Computed values

We ran DFT-HSE06 on the Ga2Zn2Hf(001) surface (space group #63) (7.7 Å thick) (remark: doubtful: it includes the strain energy of another functional's geometry) and found that its surface energy is 1.60 J/m2.

When the (110) surface of Ag9Cu (space group P4/m) (9.0 Å film) is calculated with r2SCAN+SOC (remark: doubtful: it includes the strain energy of another functional's geometry), the surface energy is 1.15 J/m2.

When the Al5Rh6Mn(010) surface (space group #65) (6.3 Å thick) is calculated with DFT-r2SCAN, the surface energy is 2.19 J/m2.

We ran DFT (LDA) on the NiPdTe(010) surface (space group #62) (3.7 Å thick) (remark: doubtful: it includes the strain energy of another functional's geometry) and found that its surface energy is 1.06 J/m2.